When the Na + K system (two neutral atoms in free space) (lowest-energy state found, with respect to the isolated atoms) is calculated with scalar-relativistic CCSD(T) (remark: not checked against measurements), the interaction energy at a separation of 0.4 Å is 1008.3 eV, the interaction energy at a separation of 0.45 Å is 752.2 eV, the interaction energy at a separation of 0.5 Å is 555.4 eV, the interaction energy at a separation of 0.6 Å is 314.0 eV, the interaction energy at a separation of 0.7 Å is 190.4 eV and the interaction energy at a separation of 0.8 Å is 123.7 eV.

We ran scalar-relativistic Hartree-Fock on the Y + Hg system (two neutral atoms in free space) (lowest-energy state found, with respect to the isolated atoms) (remark: not checked against measurements) and found that its interaction energy at a separation of 1.4 Å is 52.48 eV, its interaction energy at a separation of 1.5 Å is 36.51 eV, its interaction energy at a separation of 1.6 Å is 25.78 eV, its interaction energy at a separation of 1.8 Å is 13.30 eV, its interaction energy at a separation of 2 Å is 7.040 eV and its interaction energy at a separation of 2.2 Å is 3.785 eV.

We ran scalar-relativistic ωB97M-V on the H + Pb system (two neutral atoms in free space) (lowest-energy state found, with respect to the isolated atoms) (remark: not checked against measurements) and found that its interaction energy at a separation of 0.07 Å is 8794.0 eV, its interaction energy at a separation of 0.1 Å is 5002.0 eV, its interaction energy at a separation of 0.125 Å is 3410.0 eV, its interaction energy at a separation of 0.15 Å is 2428.4 eV, its interaction energy at a separation of 0.2 Å is 1353.2 eV and its interaction energy at a separation of 0.25 Å is 837.6 eV.

When the Al + Cd system (two neutral atoms in free space) (lowest-energy state found, with respect to the isolated atoms) is calculated with scalar-relativistic PBE0 (remark: not checked against measurements), the interaction energy at a separation of 1.1 Å is 67.02 eV, the interaction energy at a separation of 1.2 Å is 43.78 eV, the interaction energy at a separation of 1.3 Å is 29.33 eV, the interaction energy at a separation of 1.4 Å is 20.08 eV, the interaction energy at a separation of 1.5 Å is 13.97 eV and the interaction energy at a separation of 1.6 Å is 9.673 eV.

When the As + Ta system (two neutral atoms in free space) (lowest-energy state found, with respect to the isolated atoms) is calculated with scalar-relativistic PBE0 (remark: not checked against measurements; lacks spin-orbit coupling, which matters here), the interaction energy at a separation of 1.6 Å is 10.28 eV, the interaction energy at a separation of 1.8 Å is 0.968 eV, the interaction energy at a separation of 2 Å is -2.669 eV and the interaction energy at a separation of 2.2 Å is -3.566 eV.

When the Rh + Ta system (two neutral atoms in free space) (lowest-energy state found, with respect to the isolated atoms) is calculated with scalar-relativistic LDA (remark: not checked against measurements; lacks spin-orbit coupling, which matters here), the interaction energy at a separation of 1.8 Å is -5.198 eV and the interaction energy at a separation of 2 Å is -6.948 eV.

We ran scalar-relativistic CCSD(T) on the C + Zr system (two neutral atoms in free space) (lowest-energy state found, with respect to the isolated atoms) (remark: not checked against measurements; less sure, as one determinant describes the pair poorly) and found that its interaction energy at a separation of 0.9 Å is 63.00 eV.

We ran scalar-relativistic MP2 on the Kr + Pd system (two neutral atoms in free space) (lowest-energy state found, with respect to the isolated atoms) (remark: not checked against measurements) and found that its interaction energy at a separation of 0.45 Å is 3398.1 eV, its interaction energy at a separation of 0.5 Å is 2429.6 eV, its interaction energy at a separation of 0.6 Å is 1350.7 eV, its interaction energy at a separation of 0.7 Å is 811.4 eV, its interaction energy at a separation of 0.8 Å is 499.9 eV and its interaction energy at a separation of 0.9 Å is 306.1 eV.

We ran scalar-relativistic CCSD(T) on the K + Cd system (two neutral atoms in free space) (lowest-energy state found, with respect to the isolated atoms) (remark: not checked against measurements) and found that its interaction energy at a separation of 2.2 Å is 2.969 eV, its interaction energy at a separation of 2.4 Å is 1.725 eV, its interaction energy at a separation of 2.6 Å is 0.976 eV, its interaction energy at a separation of 2.8 Å is 0.524 eV, its interaction energy at a separation of 3 Å is 0.256 eV and its interaction energy at a separation of 3.25 Å is 0.077 eV.

When the Ge + Tl system (two neutral atoms in free space) (lowest-energy state found, with respect to the isolated atoms) is calculated with scalar-relativistic PBE0 (remark: not checked against measurements), the interaction energy at a separation of 0.8 Å is 563.0 eV, the interaction energy at a separation of 0.9 Å is 348.4 eV and the interaction energy at a separation of 1 Å is 217.6 eV.

When an isolated pair of neutral Cu and Pd atoms (lowest electronic state found, relative to the separate atoms) is calculated with scalar-relativistic r2SCAN (remark: not checked against measurements), the interaction energy at a separation of 2.2 Å is -1.920 eV.

We ran scalar-relativistic MP2 on an isolated pair of neutral Ag and Bi atoms (lowest electronic state found, relative to the separate atoms) (remark: not checked against measurements; lacks spin-orbit coupling, which matters here) and found that its interaction energy at a separation of 2 Å is 2.251 eV, its interaction energy at a separation of 2.2 Å is -0.323 eV and its interaction energy at a separation of 2.4 Å is -1.262 eV.

We ran scalar-relativistic MP2 on an isolated pair of neutral Cu and Ta atoms (lowest electronic state found, relative to the separate atoms) (remark: not checked against measurements; less sure, as one determinant describes the pair poorly) and found that its interaction energy at a separation of 0.35 Å is 7520.2 eV and its interaction energy at a separation of 0.7 Å is 727.6 eV.

When an isolated pair of neutral F and Lu atoms (lowest electronic state found, relative to the separate atoms) is calculated with scalar-relativistic PBE0 (remark: not checked against measurements), the interaction energy at a separation of 0.2 Å is 10043.8 eV, the interaction energy at a separation of 0.25 Å is 6133.6 eV, the interaction energy at a separation of 0.3 Å is 3971.9 eV, the interaction energy at a separation of 0.35 Å is 2642.6 eV, the interaction energy at a separation of 0.4 Å is 1810.3 eV and the interaction energy at a separation of 0.45 Å is 1279.4 eV.

When the F + La system (two neutral atoms in free space) (lowest-energy state found, with respect to the isolated atoms) is calculated with scalar-relativistic MP2 (remark: not checked against measurements), the interaction energy at a separation of 1.2 Å is 20.92 eV, the interaction energy at a separation of 1.3 Å is 10.33 eV, the interaction energy at a separation of 1.4 Å is 3.632 eV, the interaction energy at a separation of 1.5 Å is -0.714 eV and the interaction energy at a separation of 1.6 Å is -3.534 eV.

We ran scalar-relativistic CCSD(T) on the P + Rb system (two neutral atoms in free space) (lowest-energy state found, with respect to the isolated atoms) (remark: not checked against measurements) and found that its interaction energy at a separation of 0.2 Å is 10373.1 eV, its interaction energy at a separation of 0.25 Å is 6391.3 eV, its interaction energy at a separation of 0.3 Å is 4159.3 eV, its interaction energy at a separation of 0.35 Å is 2855.7 eV, its interaction energy at a separation of 0.4 Å is 2055.5 eV and its interaction energy at a separation of 0.45 Å is 1526.9 eV.

When the Ag + Ir system (two neutral atoms in free space) (lowest-energy state found, with respect to the isolated atoms) is calculated with scalar-relativistic Hartree-Fock (remark: not checked against measurements), the interaction energy at a separation of 0.9 Å is 436.4 eV and the interaction energy at a separation of 1 Å is 269.3 eV.

We ran scalar-relativistic ωB97M-V on an isolated pair of neutral Ge and In atoms (lowest electronic state found, relative to the separate atoms) (remark: not checked against measurements) and found that its interaction energy at a separation of 2.4 Å is -1.729 eV.

We ran scalar-relativistic PBE0 on the Al + Ge system (two neutral atoms in free space) (lowest-energy state found, with respect to the isolated atoms) (remark: not checked against measurements) and found that its interaction energy at a separation of 1.1 Å is 43.99 eV, its interaction energy at a separation of 1.2 Å is 29.93 eV, its interaction energy at a separation of 1.3 Å is 20.26 eV, its interaction energy at a separation of 1.4 Å is 13.46 eV, its interaction energy at a separation of 1.5 Å is 8.603 eV and its interaction energy at a separation of 1.6 Å is 5.141 eV.

We ran scalar-relativistic CCSD(T) on an isolated pair of neutral Co and Sn atoms (lowest electronic state found, relative to the separate atoms) (remark: not checked against measurements; less sure, as one determinant describes the pair poorly) and found that its interaction energy at a separation of 1.2 Å is 64.13 eV, its interaction energy at a separation of 1.8 Å is 2.725 eV, its interaction energy at a separation of 2 Å is -0.240 eV and its interaction energy at a separation of 2.2 Å is -1.281 eV.

We ran scalar-relativistic PBE0 on an isolated pair of neutral Ca and Se atoms (lowest electronic state found, relative to the separate atoms) (remark: not checked against measurements) and found that its interaction energy at a separation of 2 Å is -1.266 eV and its interaction energy at a separation of 2.2 Å is -2.857 eV.

When the Ni + Ge system (two neutral atoms in free space) (lowest-energy state found, with respect to the isolated atoms) is calculated with scalar-relativistic LDA (remark: not checked against measurements), the interaction energy at a separation of 0.25 Å is 9253.3 eV, the interaction energy at a separation of 0.3 Å is 6043.4 eV, the interaction energy at a separation of 0.35 Å is 4088.4 eV, the interaction energy at a separation of 0.4 Å is 2751.2 eV, the interaction energy at a separation of 0.45 Å is 1912.3 eV and the interaction energy at a separation of 0.5 Å is 1375.5 eV.

When the Ar + Pt system (two neutral atoms in free space) (lowest-energy state found, with respect to the isolated atoms) is calculated with scalar-relativistic ωB97M-V (remark: not checked against measurements), the interaction energy at a separation of 0.3 Å is 8116.0 eV, the interaction energy at a separation of 0.35 Å is 5451.5 eV, the interaction energy at a separation of 0.4 Å is 3772.3 eV, the interaction energy at a separation of 0.45 Å is 2664.4 eV, the interaction energy at a separation of 0.5 Å is 1926.8 eV and the interaction energy at a separation of 0.6 Å is 1077.7 eV.

When the Sc + As system (two neutral atoms in free space) (lowest-energy state found, with respect to the isolated atoms) is calculated with scalar-relativistic LDA (remark: not checked against measurements), the interaction energy at a separation of 1.2 Å is 43.20 eV, the interaction energy at a separation of 1.3 Å is 27.33 eV, the interaction energy at a separation of 1.4 Å is 16.95 eV, the interaction energy at a separation of 1.5 Å is 9.827 eV, the interaction energy at a separation of 1.6 Å is 5.066 eV and the interaction energy at a separation of 1.8 Å is -0.744 eV.